Computed values

scalar-relativistic r2SCAN run on isolated Ge⁰–La⁰ atom pair, lowest-lying electronic state obtained finished: highest occupied molecular orbital (HOMO) energy at r = 0.7 Å = -3.65 eV, highest occupied molecular orbital (HOMO) energy at r = 0.8 Å = -2.40 eV, highest occupied molecular orbital (HOMO) energy at r = 0.9 Å = -3.06 eV, highest occupied molecular orbital (HOMO) energy at r = 1 Å = -3.37 eV, highest occupied molecular orbital (HOMO) energy at r = 1.1 Å = -3.14 eV, highest occupied molecular orbital (HOMO) energy at r = 1.2 Å = -2.69 eV